bare RuAl(110), surface Al atom (bonded to 6 Ru and 2 Al, and to O of the adsorbate; level with the adsorbate-free surface's top heavy atom) beside reacted SOCl2 (split into OS (on Al and Ru) and 2 × Cl (on Al and Ru)), coverage 1.00 per nm² by r²SCAN+rVV10 (remark: other products may be lower) → minimum bond distance r<sub>min</sub>(Al–Ru) 2.53 angstrom, longest Al-Ru bond distance 2.76 angstrom, shortest Al–Al bond length 2.90 angstrom, largest bonded Al–Al distance 2.95 angstrom, length of the Al-O bond to the adsorbed species 1.85 angstrom